α-cristobalite SiO2(101) (4.9 single silanols per nm²) with adsorbed VCl4, intact molecule, surface coverage 0.61 nm^-2 by r2SCAN+rVV10 => shortest V-O bond length between adsorbate and surface 2.18 Å, shortest donor-H-to-acceptor distance in O-H···Cl hydrogen bonds from the surface 2.38 Å, largest change in V–Cl bond distance upon adsorption 0.065 Å